DFT results

Crystal, Symmetry, Functional, Local magnetic moment on Ti [μ_B]
monoclinic Pa8S17Ti, "C2/m, monoclinic", DFT-r2SCAN, 0.81